First-principles data

Q: What does SevenNet-0 (machine-learned potential) give for cubic ZnY₄As₄O (P4̄3m)?
A: The min. optical phonon freq. at Γ (imag. as negative) is 59.72 1/cm.

Q: What does DFT-PBEsol give for tetragonal ordered GeS₀.₂₅Se₀.₇₅ (P4/mmm)?
A: The min. optical phonon freq. at Γ (imag. as negative) is -99.29 1/cm.

Task: estimate the MACE-MPA-0 (machine-learned potential) result for rhombohedral LuKS₂ (R3̄m) (at a pressure of 1 GPa).
Answer: min. optical phonon freq. at Γ (imag. as negative) 97.41 1/cm

Task: estimate the DFT-PBE result for orthorhombic Cu₃PBi (Pmm2).
Answer: min. optical phonon freq. at Γ (imag. as negative) 49.61 1/cm

Task: estimate the PET-OMAD-S (machine-learned potential) result for orthorhombic NbZrSi₂ (Pmmm) (at a pressure of 7.5 GPa).
Answer: min. optical phonon freq. at Γ (imag. as negative) -47.23 1/cm

Q: What does GFN1-xTB (tight binding) give for trigonal MoW₂TaS₈ (P3m1) (remark: doubtful: it relaxed to a cell whose proportions differ from the given one's by over 8%)?
A: The min. optical phonon freq. at Γ (imag. as negative) is 11.82 1/cm.

Q: What does DFT-PBE give for rhombohedral ordered KCl₀.₅Br₀.₅ (R3̄m)?
A: The min. optical phonon freq. at Γ (imag. as negative) is 79.86 1/cm.

Q: What does DFT (r2SCAN) give for Li2PNO2 (Cmc21)?
A: The min. optical phonon freq. at Γ (imag. as negative) is 202.7 1/cm, the mean electronic dielectric constant ε∞ is 2.854 and the static refractive index n(0) averaged over directions is 1.689.

Q: What does PBE+D3(BJ) give for 1T-NiTe2 (P-3m1) (+1.5% biaxial strain in the (10-10) plane, other dimensions held)?
A: The min. optical phonon freq. at Γ (imag. as negative) is 75.54 1/cm.

Task: estimate the DFT-PBEsol result for hexagonal Al₂InN₃ (P6₃mc).
Answer: min. optical phonon freq. at Γ (imag. as negative) 58.89 1/cm

Q: What does optB88-vdW give for La2Cl3I3 (Amm2)?
A: The min. optical phonon freq. at Γ (imag. as negative) is 54.04 1/cm.

Q: What does MACE-MPA-0 (machine-learned potential) give for tetragonal PdCo₄Ni₅ (P4/m)?
A: The min. optical phonon freq. at Γ (imag. as negative) is 34.91 1/cm.

Q: What does PET-MAD-S 1.6 (machine-learned potential) give for orthorhombic InBPAs (Pmm2)?
A: The min. optical phonon freq. at Γ (imag. as negative) is 106.6 1/cm.

Q: What does DFT-PBE give for SiGe (R-3m) (+2% uniaxial strain along [11-20], other dimensions held)?
A: The min. optical phonon freq. at Γ (imag. as negative) is 76.58 1/cm.

Q: What does DFT-PBE give for a sheet of MoS₂?
A: The min. optical phonon freq. at Γ (imag. as negative) is 276.9 1/cm.

Task: estimate the DFT-PBEsol result for hexagonal Ga₂Sr (P6/mmm) (-4.5% [11̄00] uniaxial strain).
Answer: min. optical phonon freq. at Γ (imag. as negative) 66.30 1/cm